Q: What does r2SCAN+rVV10 give for monoclinic potassium lithium yttrium chloride (KLiYCl$_5$) in C2/c, #15?
A: The splitting of the top two valence bands is 0.00 eV.

Task: estimate the r²SCAN result for tetragonal LiHfAu intermetallic in P4/nmm, #129.
Answer: unscreened Drude ħω_p 4.65 eV, minimum principal-axis bare plasma energy ħω_p,min 4.16 eV, energy of the lowest plasmon mode 12.56 eV, solar absorptance at zero transmittance 44 %, visible light transmission (VLT) through a 10 nm film 20 % and width of the hyperbolic region 0.00 eV